Simulation summary

Crystal; Space group; Method; Remark; Result
CrN2; P-6m2; r²SCAN; signs depend on the cell's orientation; e22 coefficient -1.31 C m⁻²
Li4Al3Ge3O12Cl; P-43n; r²SCAN; signs depend on the cell's orientation; e14 coefficient 0.21 C m⁻²
Cd5(BO3)3Cl; Cm; r²SCAN; signs depend on the cell's orientation; "e31 coefficient 0.64 C m⁻²; e32 coefficient 1.25 C m⁻²; e33 coefficient -0.28 C m⁻²; e35 coefficient -0.23 C m⁻²"
BaInAlF6; P3m1; r²SCAN; signs depend on the cell's orientation; "e15 coefficient -0.08 C m⁻²; e22 coefficient -0.99 C m⁻²; e31 coefficient 0.75 C m⁻²; e33 coefficient 1.45 C m⁻²"
CuBe2GaS4; I-42m; r²SCAN; signs depend on the cell's orientation; "e14 coefficient -0.14 C m⁻²; e36 coefficient -0.04 C m⁻²"
AlSiAsS; P3m1; r²SCAN+rVV10 and r²SCAN; signs depend on the cell's orientation; "e15 coefficient 0.04 C m⁻²; e22 coefficient 0.04 C m⁻²; e31 coefficient -0.02 C m⁻²; e33 coefficient 0.10 C m⁻²"
AgZn2GaTe4; I-42m; r²SCAN+rVV10 and r²SCAN; signs depend on the cell's orientation; "e14 coefficient 0.02 C m⁻²; e36 coefficient 0.07 C m⁻²"
Zr2Pt2AlBi; I-42d; r²SCAN; signs depend on the cell's orientation; "e14 coefficient -0.06 C m⁻²; e36 coefficient 0.02 C m⁻²"
LaY3O6; C2; r²SCAN; signs depend on the cell's orientation; "e34 coefficient -0.03 C m⁻²; e36 coefficient 0.01 C m⁻²"
Sr2InAlS5; Cmc2_1; r²SCAN; signs depend on the cell's orientation; "e15 coefficient 0.06 C m⁻²; e24 coefficient 0.06 C m⁻²; e31 coefficient -0.14 C m⁻²; e32 coefficient 0.60 C m⁻²; e33 coefficient -0.06 C m⁻²"
VP2O7; Fdd2; r²SCAN+U and HSE06; signs depend on the cell's orientation; "e15 coefficient 0.01 C m⁻²; e24 coefficient -0.15 C m⁻²; e31 coefficient 0.14 C m⁻²; e32 coefficient -0.29 C m⁻²; e33 coefficient -0.50 C m⁻²"
ordered Ga0.5Al0.5N; P3m1; r²SCAN; signs depend on the cell's orientation; "e15 coefficient -0.31 C m⁻²; e22 coefficient 0.05 C m⁻²; e31 coefficient -0.49 C m⁻²; e33 coefficient 1.03 C m⁻²"